PBEsol run on LaPTe, (010) film, about 8 Å thick (on the ordered crystal's own axes), with Se for the outermost Te finished: ⟨dNN⟩ = 2.661 Å, thickness excluding van der Waals radii = 6.525 Å, nearest-neighbor distance between a substituted site and the rest of the film = 2.871 Å
r2SCAN run on Co2PtNi (100) (I4/mmm), 3.6 Å thick film finished: ⟨dNN⟩ = 2.454 Å, film thickness (nucleus to nucleus) = 1.851 Å, minimum distance between any two atoms = 2.431 Å